First-principles data

compound	symmetry	system	functional	volume [A^3/atom]
trigonal Cd3Au4Ti2	P-3m1	-	HSEsol	18
chalcopyrite GaCuTe2	I-42d	uniaxial [100] strain of +1.5%	DFT-r2SCAN	27
orthorhombic NaBH4	Cmcm	-	DFT (LDA)	9
SrAuIn	Pnma	+1.5% biaxial strain in the (001) plane	PET-OMat-S (machine-learned potential)	27
trigonal Ga2B4N3P3	P3m1	-	PET-MAD-S 1.6 (machine-learned potential)	11
cubic Hg4STe3	P-43m	biaxially strained by -1.5% in the (001) plane	GAM	36
monoclinic Pb6STe5	C2/m	biaxially strained by +2% in the (010) plane	DFT-r2SCAN	34
tetragonal Sn2AuPt9	P4/mmm	-	DFT-r2SCAN	16